DFT results

At the DFT-r2SCAN level, Co (space group P63/mmc) (in hydrostatic tension) (remark: past the first instability in PBEsol) shows a mean stress σ_m in hydrostatic tension at 8% mean normal strain of 30.0 GPa, a mean stress σ_m in hydrostatic tension at 10% mean normal strain of 30.8 GPa, a mean stress σ_m in hydrostatic tension at 12% mean normal strain of 30.4 GPa, a mean stress σ_m in hydrostatic tension at 14% mean normal strain of 30.6 GPa, a mean stress σ_m in hydrostatic tension at 16% mean normal strain of 30.3 GPa and a mean stress σ_m in hydrostatic tension at 18% mean normal strain of 29.6 GPa.
According to rev-vdW-DF2, the reaction CoH(PF3)4* → CoH(PF3)3* + PF3* on Si-terminated CoSi2(111) precovered with 4.0 CH3 per nm² (1.49 nm² cell) (remark: this method missed its lab check on clean surfaces' barriers; the barrier may be too high, as the path starts above the reactants' lowest state; the layer rearranges into a higher form than its reference, and a lower one may exist) has an E_TS − E_IS, with the adsorbed reactant as initial state of 1.88 eV, a TS energy vs. gas-phase reactant of 1.40 eV and a transition-state energy relative to that on the clean surface, both referenced to the gas phase of 0.31 eV.
At the r²SCAN molecular dynamics level, the recoil ejection of H from the surface of initially bare Si(100), with buckled dimers (p(2×2)), then modified (added HF: 6.8 per nm²) (kick along the outward normal to the H atom, which has 1 H-Si bond to the surface and lies 1.88 Å below the highest atom, 1.18 nm² cell at 0 K, one trajectory after a recoil of 3.729 eV) shows a net upward shift of the hydrogen atom 42.91 fs into the trajectory of 3.50 angstrom, a net upward shift of the hydrogen atom 53.41 fs into the trajectory of 4.05 angstrom and a net upward shift of the hydrogen atom 62.41 fs into the trajectory of 4.52 angstrom.
According to r²SCAN + dilute-defect thermodynamics, an added Al atom in CuAl (space group C2/m) (having taken the site of one Cu, which it pushed off, cell with β = 125°) (remark: not checked against measurements) has an E_f,eff (low T, stoichiometric composition) of 0.88 eV.
At the DFT-r2SCAN level, the (v_C–Be_C) defect complex in C (space group Fd-3m) (net spin 1 μB at charge +1 and 0 μB at charge 0) (remark: one charge would lose its carrier to a band; such barriers missed their lab check, and real ones can be far lower) shows a classical hole-capture energy barrier from the crossing of the configuration-coordinate curves, initial charge 0 of 0.28 eV and a Marcus-theory energy barrier to hole capture, initial charge 0 of 0.29 eV.
According to DFT-PBEsol, the band of the Al-O stretch of OH bonded to Al (2 modes per cell) at the reacting site after the step O-H* + MoO2Cl2 → O-MoO2Cl* + HCl on AlN(10-10) with OH and H coadsorbed one per site on all first-layer Al and N atoms respectively (0.9 nm² cell) (remark: the product may have lower forms) has a mean internuclear distance r of the bonds taking part in the stretch of 1.745 angstrom.
At the harmonic transition-state theory on RPBE//rev-vdW-DF2 level, the reaction SiH2I2* → SiH2I* + I* on Si-terminated TaSi2(10-12) precovered with 3.9 N(CH3)2 per nm² (1.53 nm² cell) (remark: the surface itself rearranges; the layer rearranges into a higher form than its reference, and a lower one may exist; an adsorbed state may be short-lived; only an estimate, as no saddle converged) shows a log10 of the reverse reaction rate per site in s⁻¹ at unit coverages and 300 °C of -4.7.
According to DFT-r2SCAN, an O atom (neighbours Ga at 1.82 Å (which has 3 O), Zn at 1.90 Å (4 O), Zn at 1.98 Å (5 O); 5.04 Å from the defect) at an O vacancy (charge +1; the missing O was bonded to 2 Ga and 1 Zn; nearest metals Ga at 1.9 Å, Zn at 2.3 Å, Ga at 2.4 Å, Zn at 3.1 Å and Ga at 3.5 Å) in a-InGaZnO (In:Ga:Zn = 1:1:2) (remark: not checked against measurements; a learned potential made the glass; this form is never the stable one in HSE06) has a ¹⁷O Fermi contact term of -46.5 MHz, a principal value of A(¹⁷O) with the smallest magnitude of -36.3 MHz, a ¹⁷O hyperfine principal value (intermediate in magnitude) of -36.5 MHz and a principal value of A(¹⁷O) with the largest magnitude of -66.8 MHz.